With PBEsol, we obtain for hexagonal CuLaO<sub>2</sub> (P6<sub>3</sub>/mmc, no. 194) (-0.5% isotropic strain within the (0001) plane) an elastic strain energy of 0.648 meV atom⁻¹ and a mean in-plane normal stress in the tension-positive convention of -0.880 GPa.
Calculations on orthorhombic CuNiLaCa (Amm2, no. 38) with HSE06 yield a volume per atom of 23.8 Å³/atom.
Calculations on KScIn2Br6 (R3) with r2SCAN yield a ΔH<sub>f</sub> of -1.58 eV/atom.
With SG4, we obtain for Cs2BaMgI2Br4 (I4/mmm) (remark: doubtful: it includes the strain energy of another functional's geometry) a ΔH<sub>f</sub> of -1.74 eV/atom.